Calculated properties

Task: estimate the r2SCAN result for F4KMn [Fdd2].
Answer: ΔHf -2.94 eV/atom

Task: estimate the r2SCAN+rVV10 result for O6SrV2 [Pmn2_1].
Answer: net spin moment 0.00 μB per atom